{"formula": "CaNiAsN", "sg": "P4/nmm, #129", "case": "barium substitutional on calcium, 1 in 8", "xc": "rev-vdW-DF2", "density of states within about 0.4 eV of the Fermi energy [states/eV per atom]": 0.397}
{"formula": "Sc3PdAg2", "sg": "P4/mmm", "case": "neutral Pd vacancy, 24-atom cell", "xc": "AM05", "density of states within about 0.4 eV of the Fermi energy [states/eV per atom]": 1.013}